First-principles data

[r2SCAN with half a core hole] low-density non-crystalline InGaZnO₄ (mass density 5.53 g/cm³), O atom (neighbours Ga at 1.86 Å (which has 4 O), Ga at 1.88 Å (4 O), In at 2.13 Å (5 O)), defect-free, quenched sample 4, 1 eV broadening, energy scale calibrated to ZnO's measured peak (remark: such values missed their lab check; a learned potential made the glass): O K-edge onset energy (σ = 0.25 Mb) = 532.80 eV, center of gravity of the O K-edge absorption from 528 to 548 eV = 538.72 eV, oxygen K-edge absorption peak energy (1st of 2 peaks) = 536.6 eV, absorption peak position E_peak at the O K edge (peak 2 of 2) = 546.1 eV